r²SCAN on HSE06 geometries gives interstitial O next to interstitial O in monoclinic HfO2 (P21/c) (charge +1, spin 1/2, about C1 symmetry, nucleus: O with 1 O at 1.37 Å and 3 Hf at 2.21 to 2.82 Å, part of the defect and with the most spin) a net unpaired spin inside the atomic Voronoi polyhedron of 0.517 electrons.
PBEsol on HSE06 geometries gives a Sb atom occupying a Si lattice site in β-Si3N4 (P6_3/m) (charge 0, spin 1/2, about Cs symmetry, nucleus: Si with 4 N at 1.67 to 1.74 Å, 3.07 Å from the atom with the most spin, mean of 2 alike) (remark: this charge is never the stable one) a net unpaired spin inside the atomic Voronoi polyhedron of 0.017 electrons.
DD-PBE0 on HSE06 geometries predicts that a complex of an interstitial F atom and an Au substitutional in Si-I (charge +1, spin 1/2, about Cs symmetry, nucleus: Si with 4 Si at 2.34 to 2.36 Å, 5.79 Å from the atom with the most spin) has a net unpaired spin inside the atomic Voronoi polyhedron of 0.019 electrons.
r²SCAN on HSE06 geometries gives Ti on Si's site next to a vacancy of C in 4H-SiC (P63mc) (4H polytype, charge -1, spin 1/2, on the hexagonal site of C and the quasi-cubic site of Si, about Cs symmetry, nucleus: Ti with 3 C at 2.07 to 2.19 Å and 1 Si at 2.63 Å, part of the defect and with the most spin) a net unpaired spin inside the atomic Voronoi polyhedron of 0.299 electrons.